Q: What does r2SCAN give for Ir2MgY3 in P4/mmm, No. 123?
A: The colour CIELAB (L*) is 72, the colour CIELAB (a*) is 2, the colour CIELAB (b*) is 6 and the colour CIELAB (C*) is 6.

Q: What does r2SCAN give for Sn2In2Mg3 in C2/m, No. 12?
A: The colour CIELAB (L*) is 85, the colour CIELAB (a*) is 1, the colour CIELAB (b*) is -2 and the colour CIELAB (C*) is 2.